{"compound": "monoclinic hafnium oxide", "space_group": "P2_1/c", "system": "Ta-Lu pair (TaHf–LuHf), charge +1, spin 1/2, about C1 symmetry, nucleus: Ta with 7 O at 1.91 to 2.21 Å, part of the defect, 3.71 Å from the atom with the most spin", "method": "DFT-HSE06", "Voronoi spin population of the atom [electrons]": -0.001, "s-projected spin magnetization within the atom's PAW sphere [electrons]": -0.001, "N_d↑ − N_d↓ in the atom's PAW sphere [electrons]": -0.001}
{"compound": "3C-SiC", "space_group": "F-43m", "system": "Mo on Si's site, 3C polytype, charge +1, spin 1/2, about D2d symmetry, nucleus: Si with 4 C at 1.87 to 1.90 Å, 3.13 Å from the atom with the most spin, mean of 8 alike", "method": "DFT-HSE06", "Voronoi spin population of the atom [electrons]": 0.015, "s-projected spin magnetization within the atom's PAW sphere [electrons]": 0.004, "net p-electron spin within the atom's projector augmented-wave sphere [electrons]": 0.008, "N_d↑ − N_d↓ in the atom's PAW sphere [electrons]": 0.001}
{"compound": "c-silicon", "system": "Cr-Ga pair (Cr_{i}–Ga_{Si}), charge 0, spin 5/2, about C3v symmetry, nucleus: Si with 4 Si at 2.35 to 2.36 Å, 4.55 Å from the atom with the most spin, mean of 3 alike", "method": "PBEsol on HSE06 geometries", "Voronoi spin population of the atom [electrons]": 0.011}
{"compound": "zinc-blende GaP", "space_group": "F-43m", "system": "N on P's site next to a vacancy of Ga, charge -2, spin 1/2, about C1 symmetry, nucleus: P with 3 Ga at 2.34 to 2.37 Å, with the most spin", "method": "PBEsol on HSE06 geometries", "Voronoi spin population of the atom [electrons]": 0.307}
{"compound": "diamond-cubic germanium", "system": "vacancy-C pair (VGe–CGe), at the measured lattice, charge -3, spin 1/2, about Cs symmetry, nucleus: Ge with 4 Ge at 2.45 to 2.46 Å, 5.81 Å from the atom with the most spin", "method": "DFT-HSE06", "Voronoi spin population of the atom [electrons]": 0.013, "s-projected spin magnetization within the atom's PAW sphere [electrons]": 0.001, "net p-electron spin within the atom's projector augmented-wave sphere [electrons]": 0.007}
{"compound": "ordered Hf0.5Zr0.5O2", "space_group": "Pc", "system": "Au on the Hf site (AuHf), polar orthorhombic phase, Hf and Zr in alternate (001) planes, charge -2, spin 1/2, about C1 symmetry, nucleus: Zr with 7 O at 2.05 to 2.23 Å, 3.44 Å from the atom with the most spin", "method": "r2SCAN on HSE06 geometries", "Voronoi spin population of the atom [electrons]": 0.000}
{"compound": "monoclinic zirconia", "space_group": "P2_1/c", "system": "Nb-N pair (NbZr–NO), charge -1, spin 1/2, on the O site with 4 Zr at a mean 2.21 Å, about C1 symmetry, nucleus: Zr with 7 O at 2.05 to 2.28 Å, 3.43 Å from the atom with the most spin", "method": "DFT-HSE06", "Voronoi spin population of the atom [electrons]": 0.005, "s-projected spin magnetization within the atom's PAW sphere [electrons]": 0.002, "N_d↑ − N_d↓ in the atom's PAW sphere [electrons]": 0.004}
{"compound": "HfSiO4", "space_group": "I41/amd", "system": "Sc on Hf's site, charge 0, spin 1/2, about C1 symmetry, nucleus: Si with 4 O at 1.59 to 1.67 Å, 1.67 Å from the atom with the most spin", "method": "DFT-HSE06", "remark": "a lower, rearranged state exists", "Voronoi spin population of the atom [electrons]": -0.011, "s-projected spin magnetization within the atom's PAW sphere [electrons]": -0.003, "net p-electron spin within the atom's projector augmented-wave sphere [electrons]": -0.008, "N_d↑ − N_d↓ in the atom's PAW sphere [electrons]": -0.002}
{"compound": "rutile tin dioxide", "space_group": "P4_2/mnm", "system": "Cr on the Sn site (CrSn), charge -1, spin 3/2, about D2h symmetry, nucleus: Sn with 6 O at 2.03 to 2.09 Å, 3.68 Å from the atom with the most spin, mean of 4 alike", "method": "r2SCAN on HSE06 geometries", "Voronoi spin population of the atom [electrons]": 0.002}
{"compound": "hexagonal gallium nitride", "system": "S-Mn pair (SN–MnGa), charge 0, spin 5/2, about Cs symmetry, nucleus: Mn with 3 N at 2.02 to 2.03 Å and 1 S at 2.33 Å, part of the defect and with the most spin", "method": "r2SCAN on HSE06 geometries", "Voronoi spin population of the atom [electrons]": 4.407}
{"compound": "bixbyite In2O3", "space_group": "Ia-3", "system": "Hf on In's site next to interstitial F, charge +1, spin 1/2, on the In site with 6 O at a mean 2.19 Å, about C1 symmetry, nucleus: Hf with 1 F at 2.07 Å and 6 O at 2.07 to 2.17 Å, part of the defect, 2.12 Å from the atom with the most spin", "method": "r2SCAN on HSE06 geometries", "remark": "a lower, rearranged state exists", "Voronoi spin population of the atom [electrons]": -0.011}
{"compound": "cubic Y2O3", "space_group": "Ia-3", "system": "Ca on Y's site next to Hf on Y's site, charge +1, spin 1/2, on the Y site with 6 O at a mean 2.28 Å and the Y site with 6 O at a mean 2.28 Å, about C1 symmetry, nucleus: Hf with 6 O at 2.06 to 2.21 Å, part of the defect, 5.6 Å from the atom with the most spin", "method": "r2SCAN on HSE06 geometries", "Voronoi spin population of the atom [electrons]": 0.000}